Task: estimate the HSE06+D3 result for WTeSe (space group Pnma) (no spin).
Answer: mass per unit volume 9.76 g/cm^3

Task: estimate the rev-vdW-DF2 result for Ge2Te3 (space group P-31m).
Answer: mass per unit volume 5.94 g/cm^3, energy relative to competing phases 52 meV atom⁻¹ and electronic density of states at the Fermi level N(EF) 0.44 per eV per atom

Q: What does r2SCAN give for GaP2 (space group Cmc21)?
A: The mass per unit volume is 3.45 g/cm^3, the energy relative to competing phases is 115 meV atom⁻¹ and the cohesive energy Ec is 3.44 eV atom⁻¹.

Q: What does optB86b-vdW give for TcF4 (space group I4/mmm)?
A: The mass per unit volume is 4.66 g/cm^3 and the energy relative to competing phases is 65 meV atom⁻¹.

Q: What does r2SCAN give for ScC (space group R-3c)?
A: The mass per unit volume is 3.67 g/cm^3, the cohesive energy Ec is 6.34 eV atom⁻¹ and the electronic density of states at the Fermi level N(EF) is 0.586 per eV per atom.
When ScC (hexagonal) is measured, the density is 3.577 g/cm³ (X-ray).

Task: estimate the r2SCAN result for AlPdO2 (space group R-3m).
Answer: mass per unit volume 6.63 g/cm^3, energy relative to competing phases -11 meV atom⁻¹, cohesive energy Ec 5.57 eV atom⁻¹ and electronic density of states at the Fermi level N(EF) 0.11 per eV per atom

Task: estimate the r2SCAN+U result for FeAu2CrO4 (space group R-3m).
Answer: mass per unit volume 9.56 g/cm^3 and energy relative to competing phases 13 meV atom⁻¹

Q: What does r2SCAN give for Ca3CoN3 (space group P63/m)?
A: The mass per unit volume is 3.34 g/cm^3, the energy relative to competing phases is -14 meV atom⁻¹ and the cohesive energy Ec is 4.47 eV atom⁻¹.

Task: estimate the r2SCAN result for Zr7N8 (space group Fm-3m).
Answer: mass per unit volume 6.57 g/cm^3, energy relative to competing phases 22 meV atom⁻¹, cohesive energy Ec 7.08 eV atom⁻¹ and electronic density of states at the Fermi level N(EF) 0.19 per eV per atom

Task: estimate the r2SCAN+D4 result for HfTa2 (space group P-3m1).
Answer: mass per unit volume 15.56 g/cm^3, energy relative to competing phases 98 meV atom⁻¹ and electronic density of states at the Fermi level N(EF) 1.34 per eV per atom

Q: What does r2SCAN+rVV10 give for MoIn2AgS2 (space group P-6m2)?
A: The mass per unit volume is 6.63 g/cm^3, the energy relative to competing phases is 102 meV atom⁻¹, the cohesive energy Ec is 3.86 eV atom⁻¹ and the electronic density of states at the Fermi level N(EF) is 0.26 per eV per atom.

Q: What does r2SCAN give for DyCuAl3 (space group I4mm)?
A: The mass per unit volume is 5.68 g/cm^3, the energy relative to competing phases is -5 meV atom⁻¹ and the electronic density of states at the Fermi level N(EF) is 0.24 per eV per atom.

Q: What does r2SCAN give for WO3 (space group R-3c)?
A: The mass per unit volume is 7.36 g/cm^3 and the energy relative to competing phases is 40 meV atom⁻¹.
Experiment gives WO3 (P21/c) a density of 7.16 g/cm³ (specific gravity).

Q: What does r2SCAN give for CsVWO6 (space group Cc)?
A: The mass per unit volume is 5.84 g/cm^3, the energy relative to competing phases is -4 meV atom⁻¹ and the cohesive energy Ec is 5.83 eV atom⁻¹.

Q: What does r2SCAN give for tr3-CaSi2?
A: The mass per unit volume is 2.38 g/cm^3, the energy relative to competing phases is -16 meV atom⁻¹, the cohesive energy Ec is 4.24 eV atom⁻¹ and the electronic density of states at the Fermi level N(EF) is 0.22 per eV per atom.
Experiment gives CaSi2 (C12, R-3m) a density of 2.5 g/cm³.

Q: What does r2SCAN give for CaNaCsI4 (space group Pnma)?
A: The mass per unit volume is 3.88 g/cm^3 and the cohesive energy Ec is 3.00 eV atom⁻¹.

Q: What does PBEsol give for MoZrC2 (space group R-3m)?
A: The mass per unit volume is 7.82 g/cm^3, the energy relative to competing phases is 37 meV atom⁻¹ and the electronic density of states at the Fermi level N(EF) is 0.14 per eV per atom.

Q: What does SCAN give for Sr2HgWO6 (space group P21/c)?
A: The mass per unit volume is 7.70 g/cm^3.

Task: estimate the r2SCAN+rVV10 result for CdZnSb4 (space group P212121).
Answer: mass per unit volume 5.60 g/cm^3, energy relative to competing phases 30 meV atom⁻¹ and cohesive energy Ec 2.39 eV atom⁻¹

Task: estimate the r2SCAN+rVV10 result for Bi2SnNa3 (space group Fmm2).
Answer: mass per unit volume 6.11 g/cm^3, energy relative to competing phases 32 meV atom⁻¹, cohesive energy Ec 2.32 eV atom⁻¹ and electronic density of states at the Fermi level N(EF) 0.29 per eV per atom

Q: What does r2SCAN give for Mg13LuCaLiSe15S (space group R3m)?
A: The mass per unit volume is 4.32 g/cm^3, the energy relative to competing phases is 37 meV atom⁻¹ and the cohesive energy Ec is 3.78 eV atom⁻¹.

Task: estimate the HSE06 result for Mo3TiN4 (space group P-6m2).
Answer: mass per unit volume 8.37 g/cm^3 and energy relative to competing phases 43 meV atom⁻¹

Task: estimate the r2SCAN result for BiSnPSe (space group R3m).
Answer: mass per unit volume 6.79 g/cm^3, energy relative to competing phases 40 meV atom⁻¹, cohesive energy Ec 3.05 eV atom⁻¹ and electronic density of states at the Fermi level N(EF) 0.04 per eV per atom

Q: What does r2SCAN+rVV10 give for Pb4CaSe5 (space group I4/m)?
A: The mass per unit volume is 7.38 g/cm^3, the energy relative to competing phases is 9 meV atom⁻¹ and the cohesive energy Ec is 3.81 eV atom⁻¹.